Calculations on neutral V(As) (14-fold site) in YScTa2Ga4As4 (C222, no. 21) (supercell of 24 atoms) with DFT-PBEsol yield an average nearest-neighbor outward relaxation at the defect site of -0.051 angstrom and a maximum change in position of a host atom of 0.414 angstrom.
With DFT-PBEsol, we obtain for Ta2VC3 (100) (Immm, no. 71) (9.2 Å thick) a density of electronic states g(E) within roughly 0.2 eV on either side of the Fermi level of 0.489 states/eV per atom.
Calculations on bct In (101) (8.1 Å thick) with MACE-MPA-0 (machine-learned potential) (remark: doubtful) yield a surface formation energy of 0.31 J m-2. When In (I4/mmm) is measured, the mean surface energy is 0.6 J/m².
Calculations on Si7C (P-43m, no. 215) with PET-OMat-S (machine-learned potential) yield an atomic volume of 17.5 Å^3/atom.
Calculations on Sn2SeTe (11-20) (R-3m, no. 166) (4.3 Å thick) with HSEsol yield a valence band maximum below the vacuum level of 5.14 eV.
Calculations on PtCuS2 (P4/mmm, no. 123) with DFT-PBEsol yield a calculated E_gap of 0.00 eV.
With rigid-ion Morse (force field), we obtain for h-MgO (10-10) (18.3 Å thick) a surface formation energy of 1.08 J m-2. When MgO (Fm-3m) is measured, the mean surface energy is 1.2 J/m² (approximate).
With revPBE+D3, we obtain for Bi4SeS5 (Pm, no. 6) (remark: doubtful: it includes the strain energy of another functional's geometry) a formation energy per atom of -0.44 eV/atom.
With DFT-PBEsol, we obtain for In6P5As (010) (Cm, no. 8) (6.3 Å thick) an E_vac − E_CBM of 4.69 eV.
With DFT-PBE, we obtain for MgInAlO4 (11-20) (R3m, no. 160) (8.2 Å thick) (remark: doubtful: it includes the strain energy of another functional's geometry) a surface formation energy of 1.24 J m-2.
Calculations on CdHg2Te3 (010) (Imm2, no. 44) (20.7 Å thick) with DFT-PBE yield an E_vac − E_CBM of 4.60 eV.
Calculations on a sheet of Zr2SSe3 (Cm, no. 8) (1L) with revTPSS yield a directional harmonic mean hole mass ⟨1/mh*⟩⁻¹ of 0.195 mₑ.
Calculations on the (110) surface of ZnTe (F-43m) (6.4 Å film) with DFT-HSE06 yield a calculated E_gap of 2.20 eV. In experiments on bulk ZnTe (F-43m), the band gap is 2.26 eV (bulk).
Calculations on a neutral Ga interstitial in Ga4SeS3 (P3m1) (32-atom cell) with PBE+D3(BJ) yield a maximum change in position of a host atom of 0.260 angstrom.
Calculations on the (010) surface of VCrAs2 (Pmc21) (12.3 Å film) with DFT (LDA) yield a density of electronic states g(E) within roughly 0.2 eV on either side of the Fermi level of 0.696 states/eV per atom.
With DFT-PBEsol, we obtain for the (11-20) surface of SnSiGe2 (R3m) (6.2 Å film, hydrogen-capped) an E_vac − E_CBM of 3.42 eV.